First-principles data

Crystal; Space group; Theory; Result
ZrTe₂Cl₅; P-1; r2SCAN+rVV10; volume 29.9 Å³/atom
Pt₃Au₂Ga₆Al₄; R-3m; DFT (r2SCAN); energy of formation -0.60 eV/atom